orthorhombic lanthanum gallate, +1.2% shear strain between [100] and [010]
functional: PBEsol
remark: without LO-TO splitting
top zone-centre optical mode: 683 1/cm

Mg3CdO4 in P-6m2
functional: AM05
remark: without LO-TO splitting
top zone-centre optical mode: 587 1/cm

Li2AuCu3 in P4/mmm, on the lattice of Pd2AuCu3
functional: optPBE-vdW
remark: without LO-TO splitting
top zone-centre optical mode: 360 1/cm

rhombohedral Pb₃CdSe₂Te₂ in R3m
functional: GFN1-xTB (tight binding)
remark: without LO-TO splitting
top zone-centre optical mode: 177 1/cm

tetragonal Mg₂NiAg in P4/mmm
functional: PBEsol
remark: without LO-TO splitting
top zone-centre optical mode: 290 1/cm

tetragonal CaPd₂Au₄ in I4/mmm
functional: PBEsol
remark: without LO-TO splitting
top zone-centre optical mode: 232 1/cm

tetragonal Nb₂Ni in I4/mcm
functional: r2SCAN
remark: without LO-TO splitting
top zone-centre optical mode: 318 1/cm

orthorhombic MgSn₂Bi₂ in Cmc2₁
functional: r2SCAN
remark: doubtful: it relaxed to a cell whose proportions differ from the given one's by over 8%; without LO-TO splitting
top zone-centre optical mode: 179 1/cm

orthorhombic Ga₃AlP₂As₂ in Fmm2, +3.6% shear strain between [010] and [001]
functional: PBEsol
remark: without LO-TO splitting
top zone-centre optical mode: 416 1/cm

tetragonal BaAl₂Sn₂ in I4/mmm
functional: rev-vdW-DF2
remark: without LO-TO splitting
top zone-centre optical mode: 228 1/cm

hexagonal Hf₂ZnN in P6₃/mmc, at 1.5 GPa
functional: r2SCAN
remark: without LO-TO splitting
top zone-centre optical mode: 548 1/cm

monoclinic CsNaCdO₂ in C2/m
functional: CAM-B3LYP
remark: without LO-TO splitting
top zone-centre optical mode: 475 1/cm

tetragonal ZrSnO₄ in I4̄m2
functional: PBEsol
remark: without LO-TO splitting
top zone-centre optical mode: 692 1/cm

tetragonal Ti₂FeH₂ in I4/mmm
functional: HSE06
remark: without LO-TO splitting
top zone-centre optical mode: 1323 1/cm

tetragonal As₂OS₂ in P4/nmm
functional: r²SCAN+D3(BJ)
remark: without LO-TO splitting
top zone-centre optical mode: 517 1/cm

delta-AuSn in P6₃/mmc, -1% uniaxial strain along [0001]
functional: HSE12
remark: without LO-TO splitting
top zone-centre optical mode: 165 1/cm